[DFT (LDA)] CoPtAgAl3 [I4/mmm]: net spin moment = 0.10 μ_B/atom
[hybrid DFT (HSE06)] Co2Ru4Ni6Cu3 [C2/m], -1.5% [010] uniaxial strain (remark: doubtful: the cells may be in different spin or electronic states, so their differences needn't come from the stated change): net spin moment = 0.77 μ_B/atom
[DFT-PBEsol] MnFe3Co2Ni2 [Amm2], at 15 GPa: net spin moment = 1.03 μ_B/atom
[DFT-PBEsol] Mn2NiPdAl4 [Pmmm], +4.5% biaxial strain parallel to (001), zero out-of-plane strain: net spin moment = 0.57 μ_B/atom
[hybrid DFT (HSE06)] CrPt4Ni3 [I4/mmm], uniaxially strained by -3.6% along [001], zero transverse strain: net spin moment = 0.91 μ_B/atom
[DFT (LDA)] RuIr2Co [Pmmm], spins 120° spiral: net spin moment = 0.00 μ_B/atom
[hybrid DFT (HSE06)] TaFeAgO6 [P312]: net spin moment = 0.22 μ_B/atom
[OFR2] MnCo3Ga2 [P-3m1], under 1.5 GPa: net spin moment = 0.78 μ_B/atom
[vdW-DF-cx] CrS [P63/mmc] (remark: not the ground state): net spin moment = 1.28 μ_B/atom
[PBEsol+SOC] Ba2UCrO6 [P4/mmm], ordered, space group P4/mmm, 33% unlike pairs: net spin moment = 0.38 μ_B/atom
[DFT (r2SCAN)] UAg2Si2 [I4/mmm]: net spin moment = 0.57 μ_B/atom
[hybrid DFT (HSE06)] CuZn2P2O8 [P-1], -3.6% biaxial strain parallel to (100), zero out-of-plane strain: net spin moment = 0.08 μ_B/atom
[hybrid DFT (HSE06)] MnCo2Sn [Fm-3m], +2% uniaxial strain along [110]: net spin moment = 1.54 μ_B/atom; vs measured: unstrained MnCo2Sn (Fm-3m): saturation moment per atom 1.27 μB
[DFT (r2SCAN)] MnFe2Pt [I-4m2], in the unit cell of MoFe2Pt: net spin moment = 2.54 μ_B/atom
[optB88-vdW] RhCo2Ir2Al5 [P4/mmm]: net spin moment = 0.06 μ_B/atom
[MVS] Sc2Fe2CSn2 [C2/m], ferromagnetic (010) sheets with alternating magnetization: net spin moment = 0.00 μ_B/atom